Computed values

Compound & Symmetry & Case & Functional & Remark & Result \\
\hline
V₂TaGe₆ & C222 & - & DFT (PBEsol) & - & average DOS within approximately ±0.2 eV of the Fermi level 0.515 states/eV per atom; G_Hill 112.7 GPa; Young's modulus (Voigt–Reuss–Hill average) 272.1 GPa; polycrystalline Poisson's ratio ν (Hill average) 0.207; vL (polycrystal) 5.837 km/s; transverse sound velocity vt of the polycrystalline aggregate 3.547 km/s \\
CdZnPb2As4 & I-4 & on the lattice of MgZnPb2As4 & r2SCAN meta-GGA & - & average DOS within approximately ±0.2 eV of the Fermi level 0.040 states/eV per atom \\
PdRh2 & Immm & - & DFT (PBEsol) & - & average DOS within approximately ±0.2 eV of the Fermi level 1.733 states/eV per atom; average vF 3.238 10⁵ m/s; G_Hill 123.7 GPa; Young's modulus (Voigt–Reuss–Hill average) 320.8 GPa; Drude plasma energy ħω_p averaged over directions 6.880 eV; direction-averaged ρλ 4.362 10⁻¹⁶ Ω m² \\
Ga₃NiLa & I4mm & - & AM05 & - & average DOS within approximately ±0.2 eV of the Fermi level 0.496 states/eV per atom \\
In₂Au₃Mg & P3̄m1 & in the MgRh₃In₂ lattice & r2SCAN meta-GGA & - & average DOS within approximately ±0.2 eV of the Fermi level 0.261 states/eV per atom; Drude plasma energy ħω_p averaged over directions 8.392 eV; ab-plane unscreened plasma frequency 8.412 eV; Drude plasma energy ħω_p along the c axis 8.351 eV; direction-averaged ρλ 9.569 10⁻¹⁶ Ω m²; ρλ figure of merit for basal-plane transport 9.518 10⁻¹⁶ Ω m² \\
rock-salt ScSe & Fm-3m & -0.75% biaxial strain in the (110) plane & HSE06 hybrid DFT & - & average DOS within approximately ±0.2 eV of the Fermi level 0.474 states/eV per atom; average vF 8.378 10⁵ m/s; energy relative to the unstrained structure 1.216 meV per atom; direction-averaged in-plane stress σip (positive for tension) -1.284 GPa \\
Y2Ir2In & Immm & +1.5% biaxial strain in the (100) plane & DFT-LDA & - & average DOS within approximately ±0.2 eV of the Fermi level 0.649 states/eV per atom; energy relative to the unstrained structure 4.674 meV per atom; direction-averaged in-plane stress σip (positive for tension) 2.341 GPa \\
Pt₄Hf & I4/m & - & AM05 & - & average DOS within approximately ±0.2 eV of the Fermi level 0.998 states/eV per atom \\
Mo₂NbTiO₆ & R3 & - & r2SCAN meta-GGA & - & average DOS within approximately ±0.2 eV of the Fermi level 0.199 states/eV per atom; DOS spin polarization near EF -90.15 %; maximum local spin moment 1.401 Bohr magnetons \\
WVNbTi & F4̄3m & - & DFT-LDA & - & average DOS within approximately ±0.2 eV of the Fermi level 1.567 states/eV per atom; average vF 4.054 10⁵ m/s \\
Y2Cu2Te & P-6m2 & - & r²SCAN+rVV10 & - & average DOS within approximately ±0.2 eV of the Fermi level 0.589 states/eV per atom \\
AlWO₄ & Cmmm & (001) plane strained biaxially by -1% & r²SCAN-L & - & average DOS within approximately ±0.2 eV of the Fermi level 0.168 states/eV per atom; energy relative to the unstrained structure 3.618 meV per atom; direction-averaged in-plane stress σip (positive for tension) -5.271 GPa \\
AuCoBa₂N & P4/mmm & pressure: 4.5 GPa & DFT-LDA & - & average DOS within approximately ±0.2 eV of the Fermi level 0.411 states/eV per atom \\
ZnCuIrLa & R3m & - & DFT (PBEsol) & - & average DOS within approximately ±0.2 eV of the Fermi level 0.519 states/eV per atom; average vF 4.171 10⁵ m/s; G_Hill 33.74 GPa; Young's modulus (Voigt–Reuss–Hill average) 90.20 GPa; single-crystal elastic constant C11 155.2 GPa; single-crystal elastic constant C12 73.61 GPa \\
Zn5SSe4 & I4/mmm & - & r2SCAN meta-GGA & - & average DOS within approximately ±0.2 eV of the Fermi level 0.243 states/eV per atom \\
Ag₂Ca & Imma & - & r²SCAN+D3(BJ)-ATM & - & average DOS within approximately ±0.2 eV of the Fermi level 0.358 states/eV per atom \\
Sc₄As₃Te & Cmmm & - & MS-B86bl & - & average DOS within approximately ±0.2 eV of the Fermi level 0.268 states/eV per atom \\
CuAu₄Ni & P4/mmm & - & r2SCAN meta-GGA & - & average DOS within approximately ±0.2 eV of the Fermi level 0.430 states/eV per atom \\
InZrSc & I4mm & - & HISS & - & average DOS within approximately ±0.2 eV of the Fermi level 0.443 states/eV per atom; average vF 4.897 10⁵ m/s \\
Zr₃Zn & P6₃/mmc & in the MgZr₃ lattice & HSE06 hybrid DFT & doubtful: the average over energy may be far from the value at the Fermi level itself, and can even change the other way & average DOS within approximately ±0.2 eV of the Fermi level 1.209 states/eV per atom \\
Mo₃N & R3̄c & in the Ti₃N lattice & HSE06 hybrid DFT & - & average DOS within approximately ±0.2 eV of the Fermi level 0.545 states/eV per atom \\
ZrGa2-type Al₂Ti & - & - & DFT-LDA & - & average DOS within approximately ±0.2 eV of the Fermi level 0.436 states/eV per atom \\
Pt₂B & P6₃/mmc & - & DFT (PBEsol) & - & average DOS within approximately ±0.2 eV of the Fermi level 0.580 states/eV per atom \\
BaCuZnAl & R3m & - & r²SCAN+SOC & - & average DOS within approximately ±0.2 eV of the Fermi level 0.540 states/eV per atom; average vF 4.717 10⁵ m/s \\